Simulation summary

With r2SCAN meta-GGA, we obtain for La3CoGa3Ge2 in P-62m a magnetic moment of 0.07 μB per atom.